DFT results

baddeleyite-type hafnium oxide, Se_O, oxygen site having 3 hafnium neighbours, mean distance 2.08 Å, excess of spin-up over spin-down worth 1 μB at charge +1 and 0 μB at charge 0 by DD-r2SCAN (remark: it has rearranged away from the named sites; one charge is never the lowest (negative U)) => mass-weighted displacement ΔQ between the charge states (+1/0) 3.27 amu^½ Å, largest displacement of an atom between the charge states (+1/0) 0.26 Å
V_N near the a-Al2O3/a-Si3N4 interface, distance to interface 2 = 0.2 Å, in a-Si3N4, nearest neighbors 2 × Al, 2 × Si by HSE06 (remark: one site in one model; a metastable level; the defect moves or rebonds away from this site; includes a wider rearrangement of the stack; this method missed its lab check; includes rebonding) => mass-weighted displacement ΔQ between the charge states (+2/+1) 15.9 amu^½ Å
InGaZnO4 (IGZO) (#10), Li_Zn-V_In complex, ordered-cation cell, In site, coordination number 6 (O), d_avg = 2.19 Å, M = 3 μB (q = +1), M = 2 μB (q = 0) by HSE06 (remark: the same atoms are lower as another defect) => mass-weighted displacement ΔQ between the charge states (+1/0) 3.04 amu^½ Å, largest displacement of an atom between the charge states (+1/0) 0.19 Å
low quartz (silica), Ga_Si, total magnetic moment 1 μB for q = 0 and 0 μB for q = -1 by HISS => mass-weighted displacement ΔQ between the charge states (0/-1) 2.79 amu^½ Å, largest displacement of an atom between the charge states (0/-1) 0.23 Å
4H-SiC (P63mc), interstitial Pt, net spin 0 μB at charge +2 and 1 μB at charge +1 by r²SCAN => mass-weighted displacement ΔQ between the charge states (+2/+1) 3.40 amu^½ Å, largest displacement of an atom between the charge states (+2/+1) 0.41 Å
beta-silicon nitride (#176), C_N, nitrogen site having 3 silicon neighbours, mean distance 1.73 Å, excess of spin-up over spin-down worth 0 μB at charge +1 and 1 μB at charge 0 by HISS => mass-weighted displacement ΔQ between the charge states (+1/0) 3.46 amu^½ Å, largest displacement of an atom between the charge states (+1/0) 0.63 Å
diamond cubic silicon, Ge_Si-V_Si complex, total magnetic moment 0 μB for q = +2 and 1 μB for q = +1 by HSE06 => mass-weighted displacement ΔQ between the charge states (+2/+1) 3.77 amu^½ Å, largest displacement of an atom between the charge states (+2/+1) 0.33 Å
interstitial H near the a-Al2O3/a-SiO2 interface, 3.5 Å from interface 2 in a-SiO2, bonded to 1 O for q = +1 and to 2 Al for q = -1 by HSE06 (remark: one site in one model; a metastable level; not converged with the cell's size; its depth differs with its charge; this method missed its lab check; includes rebonding) => mass-weighted displacement ΔQ between the charge states (+1/0) 11.7 amu^½ Å
wurtzite GaN (P63mc), Ru on Ga's site, net spin 1 μB at charge +2 and 0 μB at charge +1 by HSE06 => mass-weighted displacement ΔQ between the charge states (+2/+1) 1.05 amu^½ Å, largest displacement of an atom between the charge states (+2/+1) 0.06 Å
zinc-blende SiGe (#216), N_Si, ordered alloy, total magnetic moment 1 μB for q = 0 and 0 μB for q = -1, metastable configuration for q = -1 by r²SCAN (remark: the same atoms are lower as another defect) => mass-weighted displacement ΔQ between the charge states (0/-1) 0.62 amu^½ Å, largest displacement of an atom between the charge states (0/-1) 0.02 Å
baddeleyite (zirconia), Os_Zr, total magnetic moment 1 μB for q = +3 and 2 μB for q = +2 by DD-r2SCAN => mass-weighted displacement ΔQ between the charge states (+3/+2) 1.94 amu^½ Å, largest displacement of an atom between the charge states (+3/+2) 0.12 Å
CuAu-I ordered InGaAs2 (#115), V_In, total magnetic moment 2 μB for q = -1 and 1 μB for q = -2 by HISS => mass-weighted displacement ΔQ between the charge states (-1/-2) 4.25 amu^½ Å, largest displacement of an atom between the charge states (-1/-2) 0.31 Å
polar-face SiO2/4H-SiC structure with one Si atom near the interface replaced by C, 0.8 Å into the 4H-SiC from interface 1, the Si face, (0001), of 4H-SiC against SiO2, at a site bonded to 3 C + 1 O by HSE06 (remark: one site in one model; includes a wider rearrangement of the stack; this method missed its lab check; includes rebonding) => mass-weighted displacement ΔQ between the charge states (+2/0) 15.2 amu^½ Å
monoclinic gallium oxide, C_O, oxygen site having 3 gallium neighbours, mean distance 1.87 Å, excess of spin-up over spin-down worth 1 μB at charge +5 and 0 μB at charge +4 by r²SCAN (remark: it has rearranged away from the named sites; the same atoms are lower as another defect; an unsure charge correction; one charge would lose its carrier to a band) => mass-weighted displacement ΔQ between the charge states (+5/+4) 10.18 amu^½ Å, largest displacement of an atom between the charge states (+5/+4) 1.08 Å
HfZrO4 (HZO) (#7), V_Zr, total magnetization (μB): 0 for q = -2, 1 for q = -3, metastable minimum for q = -3 by DD-r2SCAN (remark: one charge is never the lowest (negative U)) => mass-weighted displacement ΔQ between the charge states (-2/-3) 5.57 amu^½ Å, largest displacement of an atom between the charge states (-2/-3) 1.06 Å
wurtzite zinc oxide, Mn_Zn, total magnetic moment 4 μB for q = +1 and 5 μB for q = 0 by HSE06 => mass-weighted displacement ΔQ between the charge states (+1/0) 2.16 amu^½ Å, largest displacement of an atom between the charge states (+1/0) 0.22 Å
sapphire (alumina), Ru_i, total magnetization (μB): 1 for q = +3, 0 for q = +2, metastable minimum for q = +3 by r²SCAN => mass-weighted displacement ΔQ between the charge states (+3/+2) 0.94 amu^½ Å, largest displacement of an atom between the charge states (+3/+2) 0.08 Å
wurtzite aluminum nitride, N_Al, total magnetic moment 0 μB for q = +2 and 1 μB for q = +1 by HISS => mass-weighted displacement ΔQ between the charge states (+2/+1) 3.75 amu^½ Å, largest displacement of an atom between the charge states (+2/+1) 0.58 Å
N dangling bond (backed by two Si) near the interface of nitrided SiO2 on Si0.75Ge0.25(110) strained to Si, 0.2 Å deep in Si0.75Ge0.25, measured from interface 2 by HSE06 (remark: one site in one model; one charge is only metastable; the defect moves or rebonds away from this site; this method failed its lab check on Si and SiC; includes rebonding) => mass-weighted displacement ΔQ between the charge states (0/-1) 10.5 amu^½ Å
bixbyite indium oxide (#206), O_i, total magnetic moment 1 μB for q = -1 and 0 μB for q = -2 by HISS (remark: one charge is never the lowest (negative U)) => mass-weighted displacement ΔQ between the charge states (-1/-2) 3.74 amu^½ Å, largest displacement of an atom between the charge states (-1/-2) 0.25 Å
interstitial H near the interface of amorphous HfO2 on monolayer WSe2, 0.4 Å into the monolayer WSe2 from interface 1, bonded to 1 O at charge +1, bonded to 1 Hf at charge -1 by HSE06+D3(BJ) (remark: one site in one model; its depth differs with its charge; this method missed its lab check; includes rebonding) => mass-weighted displacement ΔQ between the charge states (+1/-1) 16.1 amu^½ Å
interstitial hydrogen near the interface between Al2O3 and Si(001), 7.9 Å into the Si from interface 2, the lower (001) face of Si against Al2O3, bonded to 2 Si at charge +1, bonded to 1 Si at charge -1 by HSE06 (remark: one site in one model; this method missed its lab check; includes rebonding) => mass-weighted displacement ΔQ between the charge states (+1/-1) 7.2 amu^½ Å
Si4O5N2/Si(001) interface with a nearby nitrogen vacancy, 3-coordinated site (all Si) in amorphous Si4O5N2, 1.7 Å away from interface 1 by HSE06 (remark: one site in one model; one charge is only metastable; a lower state of another sort isn't counted; this method missed its lab check; includes rebonding) => mass-weighted displacement ΔQ between the charge states (+1/0) 7.5 amu^½ Å
Si2N2O (disilicon dinitride oxide) (#36), V_Si, total magnetic moment 1 μB for q = -3 and 0 μB for q = -4 by HSE06 (remark: an unsure charge correction) => mass-weighted displacement ΔQ between the charge states (-3/-4) 1.68 amu^½ Å, largest displacement of an atom between the charge states (-3/-4) 0.24 Å